Calculated properties

Crystal & System & Method & Closest bonding distance of adsorbate H to surface C [angstrom] \\
\hline
atomic H adsorbed on bare TiC(100) & coverage 0.82 per nm² & vdW-DF2 & 1.12 \\